DFT results

A surface Ti atom (bonded to 8 Si, and to F of the adsorbate; 0.1 Å above the adsorbate-free surface's top heavy atom; one of 2 alike) beside reacted F2 (split into 2 × F (on Ti)) on bare C54-TiSi2(001) (coverage 0.64 per nm²) was studied in r2SCAN+rVV10 (remark: the thin slab distorts; the surface is metastable, as it has a lower form; other products may be lower), where its distance from Ti to its nearest bonded Si neighbour equals 2.66 Å, its d_max(Ti–Si) equals 2.94 Å and its Ti–F bond length to the adsorbate equals 1.80 Å.